{"formula": "dimerized Si(100) (2×1) with a monolayer of F, one on each dimer atom", "case": "surface Si atom (bonded to 3 Si, and to N of the adsorbate; 2.7 Å below the adsorbate-free surface's top heavy atom; one of 2 alike) beside reacted NF3 (split into N (on Si) and 3 × F (on Si)), adsorbate coverage of 0.85 per nm²", "xc": "HSE06 ΔSCF on r2SCAN+rVV10 geometries", "remark": "other products may be lower", "Si 2p3/2 BE (vs. E_vac of the adsorbate-free surface, one-point calibration to experiment) [eV]": 106.64, "Si 2p3/2 core-level shift with respect to the substrate line [eV]": 0.92}